{"formula": "Au6InSn", "sg": "Cmmm", "case": "+0.75% shear strain between [100] and [010]", "xc": "r²SCAN-L", "density of electronic states g(E) within roughly 0.2 eV on either side of the Fermi level [states/eV per atom]": 0.357}
{"formula": "hexagonal BaAu3Ni2", "sg": "P6/mmm, #191", "xc": "HSE06", "density of electronic states g(E) within roughly 0.2 eV on either side of the Fermi level [states/eV per atom]": 0.301}
{"formula": "hexagonal W2TiSe6", "sg": "P-6m2, #187", "case": "cell parameters taken from W2TiS6", "xc": "HSE06", "density of electronic states g(E) within roughly 0.2 eV on either side of the Fermi level [states/eV per atom]": 0.075}
{"formula": "cubic NiAlSn", "sg": "F-43m, #216", "xc": "mBEEF", "density of electronic states g(E) within roughly 0.2 eV on either side of the Fermi level [states/eV per atom]": 0.318, "average v_F [10⁵ m/s]": 10.14}
{"formula": "Ag2Cu2Al", "sg": "Imm2", "xc": "PBEsol", "density of electronic states g(E) within roughly 0.2 eV on either side of the Fermi level [states/eV per atom]": 0.267}
{"formula": "tetragonal MoCrIr6", "sg": "P4/mmm, #123", "case": "uniaxially strained by -1.5% along [100]", "xc": "r2SCAN", "density of electronic states g(E) within roughly 0.2 eV on either side of the Fermi level [states/eV per atom]": 0.593, "spin polarization ratio near the Fermi energy [%]": 44.34, "largest local spin magnetic moment μ_spin [μ_B]": 2.818}
{"formula": "hexagonal Mn4CuC2As", "sg": "P-6m2, #187", "xc": "HISS", "density of electronic states g(E) within roughly 0.2 eV on either side of the Fermi level [states/eV per atom]": 0.284, "spin polarization ratio near the Fermi energy [%]": 37.62, "largest local spin magnetic moment μ_spin [μ_B]": 3.924}
{"formula": "hexagonal ZrCu2Sb", "sg": "P6_3/mmc, #194", "xc": "HSE12", "density of electronic states g(E) within roughly 0.2 eV on either side of the Fermi level [states/eV per atom]": 0.417}
{"formula": "h-TiAl2", "case": "+2.25% equibiaxial strain in (100)", "xc": "HSE06", "density of electronic states g(E) within roughly 0.2 eV on either side of the Fermi level [states/eV per atom]": 0.304, "strain energy E_s [meV atom⁻¹]": 11.36, "direction-averaged in-plane stress σ_ip (positive for tension) [GPa]": 5.006}
{"formula": "monoclinic Pt2Sn3", "sg": "P2_1/m, #11", "case": "+3% equibiaxial strain in (010)", "xc": "r²SCAN+rVV10", "density of electronic states g(E) within roughly 0.2 eV on either side of the Fermi level [states/eV per atom]": 0.352}
{"formula": "tetragonal Zr2PdNiCu2In2", "sg": "P-4m2, #115", "xc": "r2SCAN", "density of electronic states g(E) within roughly 0.2 eV on either side of the Fermi level [states/eV per atom]": 0.397}
{"formula": "monoclinic Mn2Fe5Pd3", "sg": "P2/m, #10", "xc": "PBEsol", "remark": "doubtful", "density of electronic states g(E) within roughly 0.2 eV on either side of the Fermi level [states/eV per atom]": 0.919, "spin polarization ratio near the Fermi energy [%]": -2.44, "largest local spin magnetic moment μ_spin [μ_B]": 2.852}
{"formula": "trigonal Rh3Zn2Sb", "sg": "P-3m1, #164", "xc": "rSCAN", "density of electronic states g(E) within roughly 0.2 eV on either side of the Fermi level [states/eV per atom]": 0.534}
{"formula": "hexagonal ScAgNiGa", "sg": "P-6m2, #187", "xc": "revTPSS", "density of electronic states g(E) within roughly 0.2 eV on either side of the Fermi level [states/eV per atom]": 0.521}
{"formula": "Re2S2SeTe", "case": "sheet, on the lattice of W2S2SeTe", "xc": "r²SCAN+rVV10", "density of electronic states g(E) within roughly 0.2 eV on either side of the Fermi level [states/eV per atom]": 0.358}
{"formula": "tetragonal La2Ni3MnGe4", "sg": "P-4m2, #115", "xc": "PBEsol", "density of electronic states g(E) within roughly 0.2 eV on either side of the Fermi level [states/eV per atom]": 0.567, "arithmetic mean of the Voigt and Reuss shear moduli [GPa]": 53.20, "Young's modulus (Voigt–Reuss–Hill average) [GPa]": 138.3, "second-order elastic constant C11 [GPa]": 191.8, "second-order elastic constant C12 [GPa]": 57.30, "second-order elastic constant C13 [GPa]": 92.79}